Computed values

GAM predicts that ordered HfTaS2.5Se1.5 [P3m1] has an electronic density of states near the Fermi level (within about 0.4 eV) of 0.341 states/eV per atom. MS-B86bl predicts that a substitutional Mn impurity at the Ni site (MnNi) in NiAl2O4 [I4_1/amd] (1/4 substitution) has an electronic density of states near the Fermi level (within about 0.4 eV) of 0.275 states/eV per atom, a spin polarization ratio near the Fermi energy of -81.47 %, a total spin moment per cell of 11 μB and a highest spin moment of any atom of 4.449 μB. DFT (PBEsol) gives a substitutional Cd impurity at the Ga site (CdGa) (site 3 of 3) in Ca2Zn3Ga4Si [C222] (1/12 substitution) an electronic density of states near the Fermi level (within about 0.4 eV) of 0.259 states/eV per atom. DFT (PBEsol) predicts that Cd substituting for Mg (20-fold site) in MgNi3 [C2/m] (1 in 9) has an electronic density of states near the Fermi level (within about 0.4 eV) of 1.161 states/eV per atom, a total spin moment per cell of 0.001 μB and a highest spin moment of any atom of 0.000 μB. r²SCAN+SOC predicts that a substitutional W impurity at the Nb site (WNb) in NbAu [Cmme] (1/16 substitution) has an electronic density of states near the Fermi level (within about 0.4 eV) of 0.603 states/eV per atom. DFT-LDA predicts that Ti substituting for Si in TaSi2 [P3112] (1 in 18) has an electronic density of states near the Fermi level (within about 0.4 eV) of 0.344 states/eV per atom. HSE06 hybrid DFT predicts that ordered Sr2Al2.5Ga0.5 [Amm2] has an electronic density of states near the Fermi level (within about 0.4 eV) of 0.510 states/eV per atom. optB86b-vdW gives CuAuLi8 [I4_1/a] an electronic density of states near the Fermi level (within about 0.4 eV) of 0.370 states/eV per atom. DFT (PBEsol) predicts that a neutral Sc-site vacancy (VSc) in ScNi2Ga [Fm-3m] (cell size N_atoms = 32) has an electronic density of states near the Fermi level (within about 0.4 eV) of 0.718 states/eV per atom. r²SCAN+rVV10+SOC gives ScZr2Rh4Zn [R-3m] an electronic density of states near the Fermi level (within about 0.4 eV) of 0.535 states/eV per atom. HSE03 gives a substitutional Zn impurity at the Al site (ZnAl) (next to 4 N) in Al3N2As [P6_3mc] (1/24 substitution) an electronic density of states near the Fermi level (within about 0.4 eV) of 0.067 states/eV per atom. r2SCAN meta-GGA gives a substitutional Ir impurity at the Cu site (IrCu) in Cu3Sn [P6_3/mmc] (1/18 substitution) an electronic density of states near the Fermi level (within about 0.4 eV) of 0.298 states/eV per atom.